intermediate II of the aqueous-phase cleavage of Si–Ge in SiH(GeH3)(OH)–GeH3 (SiGe cluster) by HF2⁻ together with NH4⁺, 3 further explicit waters, etchant at 1 mol/L, its parts already together, associative path; at this point: with the bond broken and a new group on the center by ωB97M-V/SMD//B3LYP-D4 => intrinsic atomic orbital charge on the central Si 1.29 e, intrinsic atomic orbital charge on the leaving Ge -0.33 e, Si-F Wiberg bond order (new bond) 0.60